compound & symmetry & case & functional & remark & result \\
\hline
SiHCl$_3$* → SiHCl$_2$* + Cl* on the Si-terminated tetragonal MoSi$_2$(112) surface with 4.0 N(CH$_3$)$_2$/nm² preadsorbed & - & simulation cell of 1.24 nm² in the surface plane & r2SCAN+rVV10//rev-vdW-DF2 & the same calculation in rev-vdW-DF2 missed its lab check on clean surfaces' barriers; the barrier may be too low, as DFT didn't follow the whole path & activation barrier from the adsorbed reactant 1.18 eV; reverse activation barrier from the separately adsorbed products 1.70 eV; energy of the transition state relative to the gas-phase reactant 0.84 eV \\
wurtzite-phase Al$_{0.67}$Sc$_{0.33}$N (0001) layer between two grounded Ti-terminated TiN (111) contacts & - & 8 cation planes thick, ordered alloy with zigzag chains of the rarer cation, rock-salt TiN strained to fit the film, single domain, with Al in place of the metal of the electrode's first plane at its top interface, at the bottom electrode & PBEsol with a finer k-mesh on r2SCAN+rVV10 geometries & the same calculation in r2SCAN+rVV10 missed its lab check; the electrode is strained by up to 5.6%; an interface reacted; includes any change in the interface's bonding & change in the electron barrier on polarization switching (pointing away from the electrode minus toward it) -0.96 eV \\
amorphous In-Ga-Zn-O (In:Ga:Zn = 2:1:3) & - & O atom (bonded to 2 In and 2 Zn at 2.04 to 2.16 Å), quenched sample no. 5, free of defects & HSE06 on r2SCAN geometries & such values missed their lab check; a learned potential made the glass & quadrupole coupling C_Q of ¹⁷O 3.58 MHz \\
wurtzite aluminum nitride & P6$_3$mc, #186 & defect pair of Y replacing Al and a vacant N site, charge +2, spin 1/2, about Cs symmetry, nucleus: Al with 4 N at 1.86 to 1.91 Å, 2.92 Å from the atom with the most spin, mean of 2 alike & DFT-HSE06 & the isotropic part lacks core polarization & principal ²⁷Al hyperfine value (smallest in size) 7.82 MHz; principal ²⁷Al hyperfine value (middle in size) 7.86 MHz; principal ²⁷Al hyperfine value (largest in size) 9.90 MHz \\